Simulation summary

crystal  space group  system  method  result
rhombohedral scandium triiodide  R3̄  (0001) plane strained biaxially by -3%  r²SCAN+D3(BJ)  lowest zone-center optical phonon frequency (negative if imaginary) 47.10 1/cm
monoclinic Sn₅PbAs₆  Cm  in the unit cell of Sn₅GeAs₆  PET-MAD-S 1.6+D3(BJ) (machine-learned potential)  lowest zone-center optical phonon frequency (negative if imaginary) 33.95 1/cm
rhombohedral Bi₃InS₆  R3m  -  HSE06+D3(BJ)  lowest zone-center optical phonon frequency (negative if imaginary) 21.93 1/cm
rhombohedral ordered ZnSe₀.₆Te₀.₄  R3m  -  DFT-PBEsol  lowest zone-center optical phonon frequency (negative if imaginary) 31.41 1/cm; average lattice thermal conductivity at 300 K 9.938 W m-1 K-1; κL (⊥ c, 300 K) 10.80 W m-1 K-1; average κL at 300 K (isotopically pure) 10.35 W m-1 K-1
cubic perovskite potassium tantalum oxide  -  (110) plane strained biaxially by +0.75%  DFT-PBEsol  lowest zone-center optical phonon frequency (negative if imaginary) -69.25 1/cm
La2AlSi  Amm2  -  DFT-r2SCAN  lowest zone-center optical phonon frequency (negative if imaginary) 89.96 1/cm
In3Al2P3As2  Imm2  -  DFT-r2SCAN  lowest zone-center optical phonon frequency (negative if imaginary) 48.96 1/cm
A15 vanadium-gallium  -  (001) plane strained biaxially by +1.5%  DFT-HSE06  lowest zone-center optical phonon frequency (negative if imaginary) -120.8 1/cm
tetragonal Hf₂Pt₂AlSb  I4̄2d  -  DFT-r2SCAN  lowest zone-center optical phonon frequency (negative if imaginary) 94.90 1/cm; average lattice thermal conductivity at 300 K 14.28 W m-1 K-1; κL (⊥ c, 300 K) 14.67 W m-1 K-1; lattice contribution to the c-axis thermal conductivity at 300 K 13.50 W m-1 K-1; average κL at 300 K (isotopically pure) 14.41 W m-1 K-1
BaSr3Ni4Si4  I4mm  at 1 GPa  DFT-r2SCAN  lowest zone-center optical phonon frequency (negative if imaginary) 77.30 1/cm
SrLaAuSTe2  Cmcm  -  DFT-r2SCAN  lowest zone-center optical phonon frequency (negative if imaginary) -25.65 1/cm
monoclinic Ti₂HgCl₄  C2/m  at 2 GPa  PET-OMAD-S+D3(BJ) (machine-learned potential)  lowest zone-center optical phonon frequency (negative if imaginary) 21.85 1/cm